Crystal & Space group & Theory & Shear modulus μ [GPa] & E-modulus [GPa] \\
\hline
GeSi$_2$ & P$\bar{3}$m1 & r2SCAN+rVV10 & 65 & 157 \\